crystal; space group; system; experimental value; functional; result
2H-SnS2; P-3m1; sheet, 2 layers; SnS2 (P-3m1): ionisation energy = 6.44 eV (single crystal, 300 K, slight surface contamination, possible band bending, XPS); optB86b-vdW; ionization potential (IP) 6.85 eV
cobalt copper telluride (CoCuTe4); P2_1/c; -; -; MACE-MPA-0 (machine-learned potential); "isotropic shear modulus μ (Hill approximation) 39.02 GPa; VRH-averaged elastic modulus E 97.24 GPa; VRH Poisson's ratio 0.246; longitudinal sound speed in the polycrystalline material 3.861 km s⁻¹; transverse acoustic velocity v_T in polycrystalline form 2.240 km s⁻¹; θ_D from the mean sound velocity 262.1 K"